## InAlGa₂As₃Sb in #8
r²SCAN+SOC results
remark: doubtful: it includes the strain energy of another functional's geometry
formation energy referenced to the Cm phases of InGa₃As₃Sb and InAl₃As₃Sb: 12.78 meV per atom